Computed values

At the r²SCAN level, the Mg-Zr-Co compound MgZr₂Co₃ (space group P4/mmm) shows an elastic constant (C11) of 190 GPa, an elastic constant (C12) of 66.7 GPa, an elastic constant (C13) of 58.3 GPa, an elastic constant (C33) of 189 GPa, an elastic constant (C44) of 59.2 GPa and an elastic constant (C66) of 78.1 GPa. At the r2SCAN+rVV10 level, Ba₆TeS₄ (space group Cmcm) shows an elastic constant (C44) of 11.8 GPa, an elastic constant (C55) of 20.3 GPa and an elastic constant (C66) of 30.0 GPa. At the r²SCAN level, jadarite (NaLiHSiB₃O₈) shows an elastic constant (C46) of 12.5 GPa. According to r2SCAN+rVV10, GaGeSe (space group R3̄m) has an elastic constant (C11) of 114 GPa, an elastic constant (C12) of 31.4 GPa, an elastic constant (C13) of 13.4 GPa, an elastic constant (C33) of 44.7 GPa, an elastic constant (C44) of 13.1 GPa and an elastic constant (C14) of -1.1 GPa. At the r2SCAN+rVV10 level, CaZn₂BiSb (calcium zinc bismuth antimonide) (space group P3m1) shows an elastic constant (C11) of 92.9 GPa, an elastic constant (C12) of 33.6 GPa, an elastic constant (C13) of 26.3 GPa, an elastic constant (C33) of 80.3 GPa, an elastic constant (C44) of 3.9 GPa and an elastic constant (C14) of -0.8 GPa. At the r²SCAN level, the Sr-Ag-Ga compound SrAgGa₆ (space group P4/mmm) shows an elastic constant (C11) of 80.9 GPa, an elastic constant (C12) of 50.4 GPa, an elastic constant (C13) of 45.5 GPa, an elastic constant (C33) of 117 GPa, an elastic constant (C44) of 27.3 GPa and an elastic constant (C66) of 17.0 GPa. According to r2SCAN+rVV10, C3H2AgN3O2 (space group P21/c) has an elastic constant (C11) of 104 GPa, an elastic constant (C12) of 29.9 GPa, an elastic constant (C13) of 17.1 GPa, an elastic constant (C22) of 87.9 GPa, an elastic constant (C23) of 10.2 GPa and an elastic constant (C33) of 34.2 GPa. At the r²SCAN level, the Ti-V-Zn compound Ti₃VZn₄ (space group Pmmm) shows an elastic constant (C11) of 166 GPa, an elastic constant (C12) of 90.2 GPa, an elastic constant (C13) of 91.5 GPa, an elastic constant (C22) of 162 GPa, an elastic constant (C23) of 87.6 GPa and an elastic constant (C33) of 164 GPa. At the r2SCAN+rVV10 level, Ba2Cu2ZrSe5 (space group C2/m) shows an elastic constant (C44) of 26.8 GPa, an elastic constant (C55) of 31.4 GPa, an elastic constant (C66) of 38.9 GPa, an elastic constant (C15) of 2.3 GPa, an elastic constant (C25) of 1.0 GPa and an elastic constant (C35) of -1.5 GPa. At the r2SCAN+rVV10 level, C₁₀H₁₅Br₂N₃Zn (space group P1̄) shows an elastic constant (C11) of 24.8 GPa, an elastic constant (C12) of 6.4 GPa, an elastic constant (C13) of 6.9 GPa, an elastic constant (C22) of 15.1 GPa, an elastic constant (C23) of 7.5 GPa and an elastic constant (C33) of 18.0 GPa. According to r²SCAN, the Ta-Nb-Mo compound Ta₈NbMo₂ (space group C2/m) has an elastic constant (C46) of -7.8 GPa. According to r²SCAN, Y2Co2Ga (space group C2/c) has an elastic constant (C11) of 136 GPa, an elastic constant (C12) of 66.2 GPa, an elastic constant (C13) of 66.5 GPa, an elastic constant (C22) of 105 GPa, an elastic constant (C23) of 61.0 GPa and an elastic constant (C33) of 140 GPa. At the r²SCAN level, CuRu₂(P₂O₇)₂ (space group P1̄) shows an elastic constant (C11) of 151 GPa, an elastic constant (C12) of 62.8 GPa, an elastic constant (C13) of 62.6 GPa, an elastic constant (C22) of 162 GPa, an elastic constant (C23) of 66.3 GPa and an elastic constant (C33) of 114 GPa. According to r2SCAN+rVV10, C26H32N2 (space group P-1) has an elastic constant (C11) of 22.6 GPa, an elastic constant (C12) of 14.5 GPa, an elastic constant (C13) of 4.5 GPa, an elastic constant (C22) of 18.7 GPa, an elastic constant (C23) of 8.6 GPa and an elastic constant (C33) of 27.7 GPa. According to r²SCAN, Mg4ZnO5 (space group C2/m) has an elastic constant (C11) of 357 GPa, an elastic constant (C12) of 67.9 GPa, an elastic constant (C13) of 88.2 GPa, an elastic constant (C22) of 346 GPa, an elastic constant (C23) of 99.4 GPa and an elastic constant (C33) of 328 GPa. According to r2SCAN+rVV10, C5H7N5O6 (space group P-1) has an elastic constant (C24) of -14.2 GPa, an elastic constant (C25) of 0.8 GPa, an elastic constant (C26) of 7.8 GPa, an elastic constant (C34) of -16.0 GPa, an elastic constant (C35) of 21.3 GPa and an elastic constant (C36) of 0.9 GPa. According to r²SCAN, Ca₂BiHfO₆ (calcium bismuth hafnium oxide) (space group R3) has an elastic constant (C11) of 243 GPa, an elastic constant (C12) of 114 GPa, an elastic constant (C13) of 89.3 GPa, an elastic constant (C33) of 162 GPa, an elastic constant (C44) of 64.2 GPa and an elastic constant (C14) of 0.7 GPa. At the r2SCAN+rVV10 level, Ba₂Au₂BiSb (barium gold bismuth antimonide) (space group P6̄m2) shows an elastic constant (C11) of 112 GPa, an elastic constant (C12) of 49.1 GPa, an elastic constant (C13) of 23.6 GPa, an elastic constant (C33) of 60.5 GPa and an elastic constant (C44) of 25.6 GPa. According to r²SCAN, FeCoZnGe (iron cobalt zinc germanide) (space group I4̄m2) has an elastic constant (C11) of 261 GPa, an elastic constant (C12) of 91.0 GPa, an elastic constant (C13) of 127 GPa, an elastic constant (C33) of 173 GPa, an elastic constant (C44) of 77.9 GPa and an elastic constant (C66) of 76.3 GPa. At the r²SCAN level, SrCd(SeO₃)₂ (space group P2₁/c) shows an elastic constant (C11) of 72.3 GPa, an elastic constant (C12) of 18.1 GPa, an elastic constant (C13) of 17.0 GPa, an elastic constant (C22) of 59.3 GPa, an elastic constant (C23) of 27.0 GPa and an elastic constant (C33) of 57.8 GPa. At the r²SCAN level, BaLa₂BeO₅ (barium lanthanum beryllium oxide) (space group P2₁/c) shows an elastic constant (C11) of 241 GPa, an elastic constant (C12) of 98.7 GPa, an elastic constant (C13) of 96.8 GPa, an elastic constant (C22) of 174 GPa, an elastic constant (C23) of 61.8 GPa and an elastic constant (C33) of 191 GPa. At the r²SCAN level, the Mg-Au-Ga compound MgAu₅Ga (space group P4/mmm) shows an elastic constant (C11) of 148 GPa, an elastic constant (C12) of 102 GPa, an elastic constant (C13) of 109 GPa, an elastic constant (C33) of 150 GPa, an elastic constant (C44) of 33.8 GPa and an elastic constant (C66) of 15.7 GPa. At the r²SCAN level, L12 Ni₃Si shows an elastic constant (C11) of 349 GPa, an elastic constant (C12) of 187 GPa and an elastic constant (C44) of 150 GPa. According to r2SCAN+rVV10, ordered WTe₀.₅Se₁.₅ (space group Pm) has an elastic constant (C44) of 10.3 GPa, an elastic constant (C55) of 9.0 GPa, an elastic constant (C66) of 66.4 GPa, an elastic constant (C15) of 3.9 GPa, an elastic constant (C25) of -3.6 GPa and an elastic constant (C35) of -0.5 GPa. According to r²SCAN, Ba₈Pt₃Si₄₃ (barium platinum silicide) (space group R32) has an elastic constant (C11) of 167 GPa, an elastic constant (C12) of 47.8 GPa, an elastic constant (C13) of 39.8 GPa, an elastic constant (C33) of 177 GPa, an elastic constant (C44) of 54.3 GPa and an elastic constant (C14) of -8.0 GPa. At the r²SCAN level, the Ca-Ir-Zn-In compound CaIrZnIn (space group C2/m) shows an elastic constant (C44) of 38.9 GPa, an elastic constant (C55) of 30.7 GPa, an elastic constant (C66) of 26.8 GPa, an elastic constant (C15) of 1.0 GPa, an elastic constant (C25) of -0.3 GPa and an elastic constant (C35) of -13.3 GPa. According to r²SCAN, the Sc-Hf-Zn compound ScHfZn₄ (space group Pmmm) has an elastic constant (C44) of 80.9 GPa, an elastic constant (C55) of 68.4 GPa and an elastic constant (C66) of 68.7 GPa. At the r²SCAN level, the Mn-Pt-Al compound MnPt₆Al₅ (space group C2/m) shows an elastic constant (C11) of 323 GPa, an elastic constant (C12) of 154 GPa, an elastic constant (C13) of 140 GPa, an elastic constant (C22) of 254 GPa, an elastic constant (C23) of 177 GPa and an elastic constant (C33) of 254 GPa. According to r²SCAN, ordered MgSn₀.₅Ge₀.₅P₂ (space group I4̄) has an elastic constant (C16) of 0.5 GPa. According to r²SCAN, the Ba-Rh-Cu compound Ba₃Rh₄Cu₂ (space group C2/m) has an elastic constant (C11) of 100 GPa, an elastic constant (C12) of 31.4 GPa, an elastic constant (C13) of 44.7 GPa, an elastic constant (C22) of 138 GPa, an elastic constant (C23) of 55.5 GPa and an elastic constant (C33) of 123 GPa. At the r²SCAN level, Ba₃InCl₃F₆ (space group P6₃/m) shows an elastic constant (C11) of 73.2 GPa, an elastic constant (C12) of 33.7 GPa, an elastic constant (C13) of 31.8 GPa, an elastic constant (C33) of 93.4 GPa and an elastic constant (C44) of 24.4 GPa. At the r²SCAN level, the Sc-Zr-Cu-Zn compound ScZrCuZn (space group F4̄3m) shows an elastic constant (C11) of 134 GPa, an elastic constant (C12) of 86.5 GPa and an elastic constant (C44) of 59.6 GPa.